According to PBEsol, wurtzite ZnO with scandium substituted on 8.33% of cation sites and a compensating cation-vacancy concentration of 4.17% of cation sites (unstressed, disorder represented by a single Zn42Sc4O48 quasirandom cell) (remark: the same calculation in r2SCAN+rVV10 missed its lab check) has a high-frequency relative permittivity ε_∞ perpendicular to c of 4.67 and a high-frequency dielectric constant parallel to the c axis of 4.74.